First-principles data

| formula | symmetry | theory | volume [Å³/atom] |
|---|---|---|---|
| Rb3K2AgI6 | C2/m | r²SCAN+rVV10 | 42.4 |
| monoclinic LiCaPuF8 | C2 | r2SCAN meta-GGA | 13.0 |
| Zr10In3Sb3 | P-62m | r2SCAN meta-GGA | 22.7 |
| CeInSe2 | R-3m | r²SCAN+rVV10 | 30.5 |
| orthorhombic Sc2GaAl3 | Fmmm | r2SCAN meta-GGA | 18.0 |
| tetragonal ScPd6Sn | P4/mmm | r2SCAN meta-GGA | 15.8 |
| orthorhombic RbHgTe | Imm2 | r²SCAN+rVV10 | 34.8 |
| orthorhombic CdSn2S3 | Imm2 | r²SCAN+rVV10 | 25.1 |
| rhombohedral BaCu2Sn | R-3m | r2SCAN meta-GGA | 24.9 |
| triclinic C21H12ClN3O | P-1 | r²SCAN+rVV10 | 11.0 |
| tetragonal Zr4Pt2O | I4/mmm | r2SCAN meta-GGA | 18.6 |
| orthorhombic Rb2Np2S5 | Cmce | r²SCAN+rVV10 | 25.7 |
| orthorhombic SrNiF4 | Cmcm | r²SCAN+U | 13.7 |
| tetragonal Y2AuSi2 | P4/mbm | r2SCAN meta-GGA | 20.3 |
| orthorhombic MnFe6Al5 | Cmmm | r2SCAN meta-GGA | 12.6 |
| tetragonal ZrOTe | P4/nmm | r²SCAN+rVV10 | 19.9 |